Computed values

HSE06 on r²SCAN geometries predicts that an O atom (bonded to 2 In and 1 Ga; 2.34 Å from the defect) at an O vacancy holding one H (charge -1; as H on metal; the missing O was bonded to 1 In and 2 Ga; nearest metals Ga at 1.5 Å, In at 1.6 Å, Ga at 2.3 Å, Ga at 3.3 Å and In at 3.4 Å) in amorphous In-Ga mixed oxide with a molar In-to-Ga ratio of 1:2 (remark: such values missed their lab check; a learned potential made the glass; metals trap two of the electrons, and in HSE06 such forms are almost never as stable as charge +1) has a quadrupole coupling C_Q of ¹⁷O of 5.43 MHz.

r²SCAN-D4/SMD//B3LYP-D4 with no outer waters gives the aqueous conversion of [Zr(C6H5O7)(H2O)5]⁺ (square antiprismatic, singlet, ligand bound by 1 alcohol O and 2 carboxyl O, protonated at carboxyl O) to [Zr(C6H6O7)(OH)(H2O)4]⁺ (pentagonal bipyramidal, singlet, ligand bound by 1 alcohol O and 1 carboxyl O, protonated at carboxyl O ×2) (balanced by liquid water; ligand, in any protonation state: citrate) (remark: not checked against measurements) a standard Gibbs energy change at 25 °C of 13.2 kJ/mol.

HSE06 on r²SCAN geometries predicts that an O atom (bonded to 3 In; 2.71 Å from the defect) at an O vacancy with one H 2.1 Å away (charge -1; as H on metal; the missing O was bonded to 3 In; the metals nearest to the vacant site are In at 1.7 Å, In at 1.8 Å, In at 2.2 Å, In at 3.6 Å and In at 3.9 Å) in amorphous In-Zn mixed oxide with a molar In-to-Zn ratio of 5:1 (remark: such values missed their lab check; a learned potential made the glass; the structure isn't a minimum in HSE06; metals trap two of the electrons, and in HSE06 such forms are almost never as stable as charge +1) has a quadrupole coupling C_Q of ¹⁷O of -4.12 MHz.

ωB97M-V//ωB97X-D3(BJ) predicts that the product-side complex on the gas-phase ligand-exchange pathway from InF3 + TiCl4 to InClF2 + TiCl3F (spin singlet) (remark: not checked against measurements) has an enthalpy at 298 K relative to the separated reactants of -217.5 kJ/mol.

ωB97M-V/SMD//B3LYP-D4 gives NH3-assisted hydrolysis of the Si–N bond in the silicon oxynitride cluster model Si(OSiH3)3-NHSiH3 in aqueous solution (explicit solvation by 3 further H2O, 1 mol dm⁻³ etchant, by an associative mechanism) (remark: this method missed its lab check; the change with temperature is unreliable; ωB97M-V's Si-N barriers are far below those from measured etch rates) a Gibbs energy barrier at 80 °C (largest rise from the reactants or any minimum reached first) of 74.0 kJ/mol and a log10 of the Eyring rate per bond in s⁻¹ (80 °C, 1 mol/L of etchant) of 1.9.

HSE06 ΔSCF on r²SCAN+rVV10 geometries predicts that an N atom (in C16H41HfN4; bonded to H, 2 C and Hf) of reacted Hf(NEt2)4 (turned into C16H41HfN4 (with H from the slab, on O)) on Si(100)-(2×1), with one OH and one H on each dimer, and every OH on the same side of the row (coverage 0.42 per nm²) (remark: not checked against measurements; the surface is metastable, as it has a lower form; other products may be lower) has a core-level N 1s binding-energy shift (relative to N bonded to 2 C and Hf in gaseous Hf(NEt2)4) of 1.60 eV.

TASK on r²SCAN geometries predicts that InGaZnO4 (space group R3m) doped with 1.4×10²¹ cm⁻³ I on 2.78% of the O sites (Ga and Zn each in their own layers, supercell of neutral dopants, dopant site with 1 Ga and 3 Zn nearest neighbors, lattice constants from undoped r2SCAN, SOC not included) (remark: the same calculation in HSE06 missed its lab check) has a rise of the absorption edge (undoped host with as many electrons in rigid bands) of 1.265 eV, an optical effective mass (undoped host with as many electrons in rigid bands) of 0.476 m_e and a unscreened plasma energy (undoped host with as many electrons in rigid bands) of 1.99 eV.

HSE06 on r²SCAN geometries predicts that an In atom (neighbours O at 2.02, 2.04, 2.08 and 2.12 Å; nearest metal In at 3.31 Å; 2.71 Å from the defect) at an O vacancy (charge +1; the missing O was bonded to 2 In, 1 Ga and 1 Zn; nearest metals Zn at 1.9 Å, Ga at 2.0 Å, In at 2.5 Å, In at 2.7 Å and Ga at 3.2 Å) in amorphous In-Ga-Zn-O (In:Ga:Zn = 4:1:1) (remark: not checked against measurements; a learned potential made the glass; the structure isn't a minimum in HSE06; this method's Ga and In couplings were 30 to 70% too small in two measured radicals; the isotropic part lacks core polarization; this form is never the stable one in HSE06) has an isotropic ¹¹⁵In hyperfine coupling of -26.5 MHz, a principal ¹¹⁵In hyperfine value (smallest in size) of -25.6 MHz, a principal ¹¹⁵In hyperfine value (middle in size) of -26.0 MHz and a principal ¹¹⁵In hyperfine value (largest in size) of -27.9 MHz.

RPBE gives a single platinum adatom on iridium (111) subjected to 3% in-plane biaxial compression (remark: the same calculation in r2SCAN+rVV10 missed its lab check on metal adatoms) an adsorption energy from the free atom (negative if bound) of -4.142 eV.

r²SCAN gives a free-standing 1.12 nm thick (101) film of CuAl2 (I4/mcm) (18 atomic layers, both faces Al-terminated and cut 0.34 Å above the next Cu layer, with 4.3 O atoms/nm² adsorbed in an ordered layer on the top face, 300 K, current along [1-1-1], by projection on atomic spheres) a share of the ballistic conductance (layer 18 from the top, Al) of 4.1 %.

LDA predicts that germanium and cerium co-doped Hf0.5Zr0.5O2, monoclinic P21/c polymorph, 6.25% and 6.25% of cation sites respectively (fully relaxed Hf14Zr14Ge2Ce2O64 supercell, one special quasi-random structure) has a mean static permittivity (at fixed strain) of 19.5, a lowest principal static permittivity (at fixed strain) of 16.7, a middle principal static permittivity (at fixed strain) of 19.7 and a highest principal static permittivity (at fixed strain) of 22.2.

HSE06 predicts that an O vacancy with 2 F atoms added near the interface between SiO2 and GaN(1-100) (a-SiO2 side of interface 1, d = 0.7 Å) (remark: one site in one model) has a net spin moment (charge state +1) of 1 μB and a largest Hirshfeld spin of one atom, on N (charge state +1) of 0.75 μB.